First-principles data

FrNaCdS2 (I-4m2) / r2SCAN+rVV10 / average electron effective mass 0.24 m₀
Y6Ag5Au (Cmmm) / r2SCAN / imaginary dielectric function ε_2 (interband only) at 3 eV 5.4 / imaginary dielectric function ε_2 (interband only) at 5 eV 5.5
BaAu2Zn2In (P-3m1) / r2SCAN / D(E_F) with spin-orbit interaction 0.42 per eV per atom
Y2FeIr4P3 (P-4m2) / r2SCAN / computed VBM–CBM gap 0.0 eV